First-principles data

According to DFT (r2SCAN), zinc blende AlN with In on 8.33% of the cation sites (stress-free, one quasi-random Al44In4N48 cell) (remark: not checked against measurements) has an energy relative to the wurtzite phase of 40.7 meV per formula unit.

According to RPBE on rescaled rev-vdW-DF2 geometries, F in place of one Rh atom 0.7 Å below the stepped Rh(211) surface (F relaxes off the site) (remark: the same calculation in rev-vdW-DF2 missed its lab check on pure metals; metastable, as the impurity lies lower away from the site) has a substitution energy (F taken from gaseous HF minus ½ H2, Rh returned to solid Rh) of 1.45 eV and a segregation energy (from the like site 4.5 Å deep, negative if this site is favored) of -2.42 eV.

According to DFT (LDA), tetragonal P42/nmc HfO2 with Ba substituting 3.12% of the cation sites and charge-compensating vacancies on 1.56% of the O sites (clamped to the polar phase's (111) plane at -3% biaxial strain, in its own lowest orientation, one quasi-random Hf31BaO63 cell) (remark: the same calculation in r2SCAN+rVV10 missed its lab check; the tetragonal cell is distorted, and is tetragonal only on average) has an energy relative to the polar Pca21 film of 4.2 meV per formula unit.

At the r2SCAN+rVV10 level, a 3-layer stack of MoSi2N4 in AbBcBbA BcCaCcB CaAbAaC stacking (sites lettered from the bottom, anions in capitals) (remark: not checked against measurements) shows a share of the conduction band minimum on layer 2 from the bottom of 0.00 % and a share of the conduction band minimum on layer 3 from the bottom of 100 %.

According to DFT (r2SCAN), oxygen-site phosphorus in alpha-quartz SiO2 (net spin 1 μB at charge +2 and 2 μB at charge +1, in a metastable form at charge +2) (remark: it has rearranged away from the named sites; the spin is unsure; a lower electronic state was found; such energies were too low in their lab check) has a vertical emission energy if radiative (electron capture at charge +2) of 3.18 eV and a vertical photoionization energy (hole release from charge +2) of 3.42 eV.

At the DFT (r2SCAN) level, a substitutional rhenium dopant in cubic diamond (C) (in its lowest form at each charge) shows a relaxation volume (charge 0) of 14.8 Å³, a slope of the formation energy with tensile biaxial strain in the (001) plane (charge 0, minimum over orientations) of -769 meV/%, a slope of the formation energy with tensile biaxial strain in the (001) plane (charge 0, maximum over orientations) of -689 meV/%, a slope of the formation energy with tensile strain under uniaxial stress along [110] (charge 0, minimum over orientations) of -379 meV/% and a slope of the formation energy with tensile strain under uniaxial stress along [110] (charge 0, maximum over orientations) of -340 meV/%.

According to DFT (r2SCAN), TaN (P-6m2) (WC-type structure, in tension along [2-1-10], other stresses relaxed) has a strain energy (at 1% tensile strain) of 1.9 meV/atom, a strain energy (at 2.5% tensile strain) of 11.8 meV/atom, a strain energy (at 5% tensile strain) of 45.5 meV/atom, a strain energy (at 7.5% tensile strain) of 97.7 meV/atom, a strain energy (at 10% tensile strain) of 164.8 meV/atom and a strain energy (at 12.5% tensile strain) of 244.0 meV/atom.

According to DFT (r2SCAN), interstitial H near the interface of HfO2/SiO2 on Si0.75Ge0.25(001) strained to Si (0.7 Å into the amorphous SiO2 from interface 4, the lower (001) face of Si0.75Ge0.25 against SiO2, bonded to 1 O at charge +1, bonded to 1 Si at charge -1, Fermi level at the VBM of Si0.75Ge0.25, against H2 molecules) (remark: one site in one model; not converged with the cell's size; its depth differs with its charge; not checked against measurements) has a formation energy (charge -1) of 0.28 eV.

At the r2SCAN ΔSCF on r2SCAN+rVV10 geometries level, a W atom (bonded to 6 F, and to O of the surface) of intact adsorbed WF6 on Mo(110)-(2×1) with 0.5 ML of O in threefold hollow sites (coverage 0.89 per nm²) (remark: its lab check passed, but had no case like this; its calibration, in a metal, may not carry over; less sure for a transition metal in a compound) shows a core-level W 4f7/2 binding energy (from the Fermi level, calibrated to one measured line) of 35.05 eV.

At the rev-vdW-DF2//r2SCAN+rVV10 level, CH2 adsorbed on H-terminated Si(111), with one H on each top Si atom (coverage 0.87 per nm², reacted: CH3 (with H from the surface, on Si)) (remark: not checked against measurements) shows a reactive adsorption energy from the gas (negative if exothermic) of -4.96 eV.

According to DFT-PBEsol, the band of the O-H stretch of OH bonded to three Mg (6 modes per cell) at the reacting site before the step O-H* + HfCl4 → O-HfCl3* + HCl on hydroxylated MgO(111), with 13.1 bridging OH per nm² (0.9 nm² cell) (remark: not checked against measurements; rough, from few k-points) has an infrared intensity (per cell, summed over both in-plane directions) of 0.0 km/mol.

At the BEEF-vdW on rev-vdW-DF2 geometries level, an ordered monolayer of the alkene C6H12 (Ge-H* + R-CH=CH2 → Ge-CH2CH2R*, R = butyl) on Ge(100)-(2×1), with one H on each dimer atom (3.13 molecules per nm², 1 per cell) (remark: this kind of calculation missed its lab check; such changes were mostly too negative) shows a change in work function on coating (the step in the vacuum level, with no band bending) of -0.67 eV.

According to HSE06-D3(BJ)//r2SCAN+rVV10, a neutral Sb atom on Si's site in H-covered Si(001)-2×1, strained by −1.5% in its plane (2.29 nm² cell) (remark: its k-points omit Γ, so the gap may be too wide) has a calculated gap of the thin slab with its surface states (with Sb in the top atomic layer, without that site's H) of 1.71 eV, a highest occupied level of the slab (with Sb in the top atomic layer, without that site's H, relative to vacuum) of -5.25 eV and a lowest unoccupied level of the slab (with Sb in the top atomic layer, without that site's H, relative to vacuum) of -3.54 eV.

According to LAK, Sn2Nb (Fddd) (r2SCAN structure, axes a < b < c) has a ballistic conductance per area (across the (111) plane) of 0.370 ×10¹⁵ S/m².

At the rev-vdW-DF2 level, the band of the bend of OH bonded to two Zr (the 4th highest in wavenumber of 4 such; one mode per cell) at the reacting site after the step O-H* + MoO2Cl2 → O-MoO2Cl* + HCl on hydroxylated monoclinic ZrO2(-111), with 4.5 bridging OH per nm² (1.3 nm² cell) (remark: such values missed their lab check in r2SCAN+rVV10; the product may have lower forms) shows a harmonic wavenumber of 583 cm-1.

At the HSE06-D3(BJ)//r2SCAN+rVV10 level, the reaction Al* + F* + Al(CH3)3(g) → Al(CH3)* + AlF(CH3)2(g) at a top Al atom (originally bonded to 4 F and 2 O) on amorphous AlOF (in a rebuilt form of the surface, 1.39 nm² cell) (remark: not checked against measurements; one site of one small amorphous model) shows a reaction energy of the ligand's uptake of -0.03 eV.

At the scalar-relativistic r2SCAN level, a two-atom system of uncharged Ga and Cs in free space (lowest electronic state found, spin-unrestricted) shows an expectation value of S² (1.3 Å apart) of 2.01, an expectation value of S² (1.4 Å apart) of 2.01, an expectation value of S² (1.5 Å apart) of 2.01, an expectation value of S² (1.6 Å apart) of 2.01, an expectation value of S² (1.8 Å apart) of 2.01 and an expectation value of S² (2 Å apart) of 2.01.

According to DFT (r2SCAN), a Ga atom (bonded to 4 O; 3.88 Å from the defect) at an O vacancy holding one H (charge -1; as H on metal; the missing O was bonded to 3 Ga; nearest metals Ga at 2.1 Å, Ga at 2.2 Å, Ga at 2.3 Å, Ga at 3.1 Å and Ga at 3.7 Å) in amorphous In-Ga mixed oxide with a molar In-to-Ga ratio of 1:5 (remark: not checked against measurements; a learned potential made the glass; metals trap two of the electrons, and in HSE06 such forms are almost never as stable as charge +1; includes a lasting rearrangement of the glass; without the cell's charged background, about 0.2 eV higher per unit of positive charge; with the core hole its sign may differ) has an initial-state Ga 1s binding-energy shift (relative to its element's mean in the defect-free film) of 0.24 eV and an initial-state Ga 1s binding-energy shift (relative to the same atom without the defect) of 0.03 eV.

At the transition-state theory on r2SCAN+rVV10 level, AlCl3 adsorbed on a full inhibitor layer of (dimethylamino)trimethylsilane (bound by SiMe3(NMe2) → SiC5H14N* + ½ H2; 1.9 per nm²) on bare Ru(0001) (1.57 nm² cell, gas at 10 Pa) (remark: not checked against measurements; the inhibitors move aside, over an unknown barrier; with estimated vibrations) shows a log10 of the equilibrium fractional coverage by the intact molecule, ignoring reactions (250 °C) of -0.1.

According to RPBE on rescaled r2SCAN geometries, a freestanding 0.23-nm-thick (112)-oriented thin film of TiAl3 (I4/mmm) (D022 structure, 1 atomic layer) (remark: this method missed its lab check on elements' work functions) has a work function of 4.08 eV.

At the r2SCAN+rVV10 level, the reaction Si-CH3 + HF → Si-F + CH4 of one molecule with one Si-CH3 bond in porous organosilica glass (SiCOH) with Me/Si = 2/3 (simulation cell: Si27C18O45H54) (at one 1.84 Å bond picked as typical, with the attacked Si bonded to 3 O and 1 C, and the leaving C to 3 H and 1 Si at angles of 110°, 111° and 112° to the bond, at the transition state) (remark: the glass is a bond-switching model) shows a Bader charge of the attacked Si of 3.20 e, a Bader charge of the leaving C of -0.68 e, a Bader charge of the molecule's F of -0.79 e and a Bader charge of the transferred H of 0.48 e.

According to r2SCAN+rVV10, polar orthorhombic (Pca21) HfO2 with Ti on 6.25% of the cation sites ((111) film at -1% biaxial strain, one quasi-random Hf30Ti2O64 cell, lowest unconstrained path found for polarization reversal in 32 formula units) has a volume per cation site (at the transition state) of 32.76 Å³ and a calculated band gap (at the transition state) of 3.4 eV.

At the HISS level, Al substituting for Zn near the a-Al2O3/a-InGaZn4O7 interface (0.1 Å into the amorphous InGaZn4O7 from interface 1) (remark: one site in one model; shallow levels aren't counted) shows a stable charge across the gap of amorphous InGaZn4O7 of 1 e.

According to PBEsol on rescaled r2SCAN geometries, a freestanding 0.68-nm-thick (110)-oriented thin film of MoSi2 (I4/mmm) (3 atomic layers, with 5.6 H atoms/nm² adsorbed in an ordered layer on the top face, 300 K, current along [1-1-1]) (remark: not checked against measurements) has a ballistic conductance per width of 3.66 G₀/nm, a ballistic conductance per cross-sectional area of 0.419 ×10¹⁵ S/m², a ratio to the bulk's ballistic conductance per area of 2.69, a ratio to the bulk's conductivity (at the same constant relaxation time) of 1.67 and a ratio to the clean film's ballistic conductance (along the same crystal direction) of 0.683.